DFT results

Q: What does LAK ΔSCF on r²SCAN geometries give for an In atom (with a share of the trapped electrons; neighbours O at 2.22, 2.32 and 2.52 Å; nearest metal Zn at 3.06 Å; 3.89 Å from the defect) at interstitial H (charge -1; as a hydroxyl; nearest metals Zn at 2.4 Å, Ga at 2.4 Å, Ga at 2.8 Å, Ga at 3.4 Å and Ga at 3.6 Å) in InGaZnO4 quenched into the amorphous state at 270 K ps⁻¹ (remark: not checked against measurements; a learned potential made the glass; metals trap two of the electrons, and in HSE06 such forms are almost never as stable as charge +1; includes a lasting rearrangement of the glass; without the cell's charged background, about 0.2 eV higher per unit of positive charge)?
A: The core-level In 3d binding-energy shift (relative to its element's mean in the defect-free film) is -0.16 eV.